LuYO3 (space group P3m1) (on the lattice of LaYO3) was studied in DFT-PBEsol, where its calculated bandgap energy equals 3.49 eV.
Within r2SCAN+D3(BJ), Al2SeS (space group R3m) is found to have a calculated bandgap energy of 1.60 eV.
Within GW (G₀W₀@PBE), rock-salt calcium sulfide is found to have a calculated bandgap energy of 4.08 eV. Measurements on it find a band gap of 4.4 eV (indirect).
Within DFT-HSE06, yttrium scandium gallium nitride (Y2ScGaN4) (space group R-3m) is found to have a calculated bandgap energy of 1.57 eV.
Within TPSS, GaAlPSb (space group Pmm2) ([010] axis strained by -3.6%, remaining dimensions unchanged) is found to have a calculated bandgap energy of 0.00 eV.
Within GW (G₀W₀@PBE), TiSiC2 (space group R3m) (-0.75% (0001) biaxial strain) is found to have a calculated bandgap energy of 1.72 eV.
Within GW (G₀W₀@PBE), aluminum nitride is found to have a calculated bandgap energy of 5.65 eV. Experiment gives it a band gap of 6.2 eV (wurtzite, 298 K).
Within DFT-HSE06, AlBP2 (space group R3m) (uniaxial [11-20] strain of -2%) is found to have a calculated bandgap energy of 0.85 eV.
Within PBE+D3(BJ), rock-salt barium sulfide (space group Fm-3m) (-2% (001) biaxial strain) is found to have a calculated bandgap energy of 2.03 eV. As measured, unstrained BaS (rock salt, Fm-3m) has a band gap of 3.8 eV (indirect).
calcium magnesium antimonide (CaMg2Sb2) (space group P-3m1) (-1.5% (0001) biaxial strain) was studied in PBE0@PBE, where its calculated bandgap energy equals 2.19 eV.
Within DFT (LDA), NaCl-type barium telluride (uniaxial [110] strain of -0.75%) is found to have a calculated bandgap energy of 1.74 eV.
Within HSE06@PBE, hexagonal sodium antimonide is found to have a calculated bandgap energy of 1.02 eV. As measured, it has a band gap of 1.1 eV (hexagonal, n-type photocathode).